Computed values

With scalar-relativistic PBE0, we obtain for a pair of neutral I and Bi atoms in vacuum (lowest electronic state found, classical scattering by the repulsive part of the potential, by centre-of-mass energy) (remark: not checked against measurements) a cross section for momentum transfer at an energy of 100 eV of 6.42 Å², a cross section for momentum transfer at an energy of 300 eV of 4.14 Å², a cross section for momentum transfer at an energy of 1000 eV of 2.40 Å² and a cross section for momentum transfer at an energy of 3000 eV of 1.33 Å². Calculations on a pair of neutral Sb and Re atoms in vacuum (lowest electronic state found, classical scattering by the repulsive part of the potential, by centre-of-mass energy) with scalar-relativistic CCSD(T) (remark: not checked against measurements) yield a cross section for momentum transfer at an energy of 100 eV of 5.70 Å².